Within WC, an atomically thin sheet of InSbSeTe2 (+6% equibiaxial in-plane strain) is found to have a hole effective mass (harmonic mean over directions) of 0.605 m_e, a strain energy per atom of 48.31 meV per atom and an average in-plane stress (tensile positive) of 3.787 N/m.
Within DFT-PBE, CdZnTe2 [Pmm2] (+1.5% biaxial strain in the (001) plane, other dimensions held) is found to have a hole effective mass (harmonic mean over directions) of 0.141 m_e, a strain energy per atom of 3.316 meV per atom and a mean biaxial stress (tension positive) of 1.190 GPa.